Calculated properties

| crystal | system | theory | result |
|---|---|---|---|
| orthorhombic Pca2₁ ZrO2 | (101) film, 0% epitaxial strain | r²SCAN+rVV10 | Z*(Zr), mean 5.38 e; Z*(O), mean -2.69 e |
| tetragonal (P42/nmc) ZrO2 with uncompensated O vacancies on 3.12% of the O sites | sharing the in-plane lattice of the polar phase's (001) film at 0% biaxial strain, in the orientation where its own energy is lowest, Zr32O62 computational cell | r²SCAN+rVV10 | Z*(Zr), mean 5.33 e; Z*(O), mean -2.75 e |
| polar orthorhombic (Pca21) ZrO2 with N on 1.56% of the anion sites and F on 1.56% of the anion sites | variable-cell relaxation to zero stress, Zr32O62NF supercell | r²SCAN+rVV10 | Z*(Zr), mean 5.36 e; Z*(O), mean -2.69 e; Z*(N), mean -3.26 e; Z*(F), mean -1.62 e |
| monoclinic (P21/c) HfO2 with Zr on 50% of the cation sites, with the dopants filling adjacent cation planes in turn, normal to the polar phase's b axis | stress-free, Hf16Zr16O64 cell | r²SCAN+rVV10 | Z*(Zr), mean 5.24 e; Z*(Hf), mean 5.20 e; Z*(O), mean -2.61 e |